First-principles data

crystal & symmetry & case & method & distance from the Mg atom to its nearest neighbour, O (charge 0) [Å] & displacement of the Mg atom from the lattice site (charge 0) [Å] & distance from the Mg atom to its nearest neighbour, O (charge -1) [Å] & displacement of the Mg atom from the lattice site (charge -1) [Å] & distance from the Mg atom to its nearest neighbour, O (charge -2) [Å] & displacement of the Mg atom from the lattice site (charge -2) [Å] \\
\hline
inverse spinel Zn2SnO4 & P4_122 & Mg on the Sn site & DFT (r2SCAN) & 2.00 & 0.26 & 2.06 & 0.04 & 2.03 & 0.01 \\